Computed values

KCuScS3 (space group P2_1/m) was studied in DFT (r2SCAN), where its per-atom electron population of the occupied K(3p) states equals 6.0, its potassium 3p band centre (filled states only, Fermi level at zero) equals -13.16 eV, its per-atom electron population of the occupied Cu(3d) states equals 9.5, its copper 3d band centre (filled states only, Fermi level at zero) equals -2.62 eV, its per-atom electron population of the occupied Sc(3d) states equals 1.6 and its per-atom electron population of the occupied S(3p) states equals 4.9.

CaInGaF6 (space group P312) was studied in DFT (r2SCAN), where its per-atom electron population of the occupied In(5s) states equals 1.9, its occupied In 5s band centre relative to the VBM equals -0.91 eV, its per-atom electron population of the occupied In(5p) states equals 0.3, its occupied In 5p band centre relative to the VBM equals -4.13 eV, its per-atom electron population of the occupied Ga(4s) states equals 0.4 and its occupied Ga 4s band centre relative to the VBM equals -7.22 eV.

Within DFT (r2SCAN), Y3Ir2Ga2 (space group Pbcm) is found to have a per-atom electron population of the occupied Y(4d) states of 1.9, an yttrium 4d band centre (filled states only, Fermi level at zero) of -2.43 eV, a per-atom electron population of the occupied Ir(5d) states of 8.1, an iridium 5d band centre (filled states only, Fermi level at zero) of -2.74 eV, a per-atom electron population of the occupied Ga(4s) states of 1.2 and a gallium 4s band centre (filled states only, Fermi level at zero) of -6.86 eV.

UNi2Al3 (space group P6/mmm) was studied in DFT (r2SCAN), where its per-atom electron population of the occupied U(6d) states equals 3.0, its uranium 6d band centre (filled states only, Fermi level at zero) equals -2.57 eV, its per-atom electron population of the occupied U(5f) states equals 2.8, its uranium 5f band centre (filled states only, Fermi level at zero) equals -0.64 eV, its per-atom electron population of the occupied Ni(3d) states equals 8.9 and its nickel 3d band centre (filled states only, Fermi level at zero) equals -2.12 eV.

Within DFT (r2SCAN), ScAu3Al7 (space group R-3c) is found to have a per-atom electron population of the occupied Sc(3d) states of 1.9, a scandium 3d band centre (filled states only, Fermi level at zero) of -1.74 eV, a per-atom electron population of the occupied Au(5d) states of 9.5, a gold 5d band centre (filled states only, Fermi level at zero) of -6.24 eV, a per-atom electron population of the occupied Al(3p) states of 2.3 and an aluminum 3p band centre (filled states only, Fermi level at zero) of -3.95 eV.

Within DFT (r2SCAN), Hf2FeCo2IrAl2 (space group P-4m2) is found to have a per-atom electron population of the occupied Hf(5d) states of 3.2, a hafnium 5d band centre (filled states only, Fermi level at zero) of -2.80 eV, a per-atom electron population of the occupied Fe(3d) states of 7.0, an iron 3d band centre (filled states only, Fermi level at zero) of -1.34 eV, a per-atom electron population of the occupied Co(3d) states of 7.9 and a cobalt 3d band centre (filled states only, Fermi level at zero) of -1.95 eV.

Within DFT (r2SCAN), Ba2DyNbO6 (space group Fm-3m) is found to have a per-atom electron population of the occupied O(2p) states of 5.1 and an occupied O 2p band centre relative to the VBM of -1.65 eV.

Within DFT (r2SCAN), K2CdTl3 (space group Cm) is found to have a per-atom electron population of the occupied Tl(6p) states of 2.2 and a thallium 6p band centre (filled states only, Fermi level at zero) of -1.93 eV.

Cs2ZrGe2O7 (space group C2/c) was studied in DFT (r2SCAN), where its per-atom electron population of the occupied Cs(5p) states equals 5.9, its occupied Cs 5p band centre relative to the VBM equals -6.28 eV, its per-atom electron population of the occupied Zr(4d) states equals 1.8, its occupied Zr 4d band centre relative to the VBM equals -2.78 eV, its per-atom electron population of the occupied Ge(4s) states equals 0.5 and its occupied Ge 4s band centre relative to the VBM equals -6.82 eV.

Hf6CuAl2 (space group P-62m) was studied in DFT (r2SCAN), where its per-atom electron population of the occupied Hf(5d) states equals 3.1, its hafnium 5d band centre (filled states only, Fermi level at zero) equals -1.62 eV, its per-atom electron population of the occupied Cu(3d) states equals 9.5, its copper 3d band centre (filled states only, Fermi level at zero) equals -4.11 eV, its per-atom electron population of the occupied Al(3p) states equals 2.4 and its aluminum 3p band centre (filled states only, Fermi level at zero) equals -2.32 eV.

Within r2SCAN+rVV10, Ca2MgBi2 (space group Ibam) is found to have a per-atom electron population of the occupied Bi(6s) states of 1.8, an occupied Bi 6s band centre relative to the VBM of -10.36 eV, a per-atom electron population of the occupied Bi(6p) states of 4.9 and an occupied Bi 6p band centre relative to the VBM of -1.72 eV.

Within r2SCAN+rVV10, C26H18N6PtS4 (space group P-1) is found to have a per-atom electron population of the occupied H(1s) states of 0.6, an occupied H 1s band centre relative to the VBM of -7.29 eV, a per-atom electron population of the occupied S(3p) states of 4.2 and an occupied S 3p band centre relative to the VBM of -3.68 eV.